Computed values

amorphous HfO2 with 6.7 F per nm², reaction F* + Hf(MeCp)2Me(OMe) → Me* + Hf(MeCp)2F(OMe) (Hf(MeCp)2Me(OMe) = methoxo(methyl)bis(methylcyclopentadienyl)hafnium), 1.19 nm² cell; rev-vdW-DF2//r2SCAN+rVV10 (remark: not checked against measurements; one patch of a glass that a learned potential made; the slab has a lower form); reaction energy (from the separated reactants to the adsorbed products) -0.87 eV; reaction energy (from the separated reactants to the separated products) 0.15 eV; desorption energy of the gaseous product 1.02 eV